Simulation summary

compound, symmetry, theory, result
Pt3CoFe, No. 11, DFT-r2SCAN, Fermi-level DOS including spin-orbit effects 0.41 per eV per atom; atomization energy per atom with SOC 5.14 eV atom⁻¹
ZrPu3Rb4S8, No. 166, r2SCAN+rVV10, Fermi-level DOS including spin-orbit effects 0.77 per eV per atom
Ga4Au3ScLa2, No. 115, DFT-r2SCAN, Fermi-level DOS including spin-orbit effects 0.52 per eV per atom
GaIrHf, No. 62, DFT-r2SCAN, Fermi-level DOS including spin-orbit effects 0.47 per eV per atom
SrPt3In6, P21/m, DFT-r2SCAN, Fermi-level DOS including spin-orbit effects 0.42 per eV per atom
Ir2Rh5Ni2, No. 2, DFT-r2SCAN, Fermi-level DOS including spin-orbit effects 1.18 per eV per atom; atomization energy per atom with SOC 5.35 eV atom⁻¹
AuZrGe, No. 62, DFT-r2SCAN, Fermi-level DOS including spin-orbit effects 0.41 per eV per atom
SrIn12Bi6, R-3, r2SCAN+rVV10, Fermi-level DOS including spin-orbit effects 0.46 per eV per atom
Al2GaPtCa, No. 107, DFT-r2SCAN, Fermi-level DOS including spin-orbit effects 0.36 per eV per atom
SnGa4Ag3Ba2, No. 115, DFT-r2SCAN, Fermi-level DOS including spin-orbit effects 0.47 per eV per atom
BiHgSb, No. 11, r2SCAN+rVV10, Fermi-level DOS including spin-orbit effects 0.23 per eV per atom
Sn3Rh4Sr2, No. 64, DFT-r2SCAN, Fermi-level DOS including spin-orbit effects 0.42 per eV per atom
AuTeSe4, C2/m, r2SCAN+rVV10, Fermi-level DOS including spin-orbit effects 0.41 per eV per atom
K3Pb2ZrS6, C2/m, r2SCAN+rVV10, Fermi-level DOS including spin-orbit effects 0.39 per eV per atom
Ir3TiMg2, No. 65, DFT-r2SCAN, Fermi-level DOS including spin-orbit effects 0.25 per eV per atom; atomization energy per atom with SOC 5.24 eV atom⁻¹
PaMnTl2S4, No. 10, DFT-r2SCAN, Fermi-level DOS including spin-orbit effects 0.30 per eV per atom